| Compound | Symmetry | Method | Density of states within about 0.2 eV of the Fermi energy [states/eV per atom] |
|---|---|---|---|
| AuCd4 | I4/mmm | r²SCAN | 0.362 |